Computed values

transition-state theory on r²SCAN+rVV10 run on amorphous SiO₂ with 4.1 OH/nm², tricarbonyl(1,3-cyclohexadiene)ruthenium adsorbed, simulation cell cross-section 1.45 nm² (remark: not checked against measurements; one patch of a glass that a learned potential made; the slab has a lower form) finished: Arrhenius activation energy of molecular desorption (250 °C) = 0.85 eV, log10 of the prefactor of molecular desorption in s⁻¹ (250 °C) = 19.0, log10 of the rate constant of molecular desorption in s⁻¹ (150 °C) = 8.9, log10 of the rate constant of molecular desorption in s⁻¹ (250 °C) = 10.8, log10 of the rate constant of molecular desorption in s⁻¹ (350 °C) = 12.1, log10 of the rate constant of molecular desorption in s⁻¹ (450 °C) = 13.0